Compound & Space group & System & Functional & Remark & ⁹¹Zr dipolar hyperfine term T (A∥ = a_iso + 2T) [MHz] \\
\hline
monoclinic zirconium oxide & P2_1/c, No. 14 & gold at the zirconium position, charge 0, spin 1/2, about C1 symmetry, nucleus: Zr with 7 O at 2.08 to 2.18 Å, 2.08 Å from the atom with the most spin & r2SCAN on HSE06 geometries & this charge is never the stable one; the isotropic part lacks core polarization; in a test radical the isotropic part was over 25% off the all-electron value & -0.52 \\